Formula	Space group	Theory	Density of states within about 0.4 eV of the Fermi level [states/eV per atom]
Ti2V10CrMo3	Pmmm	DFT (LDA)	1.437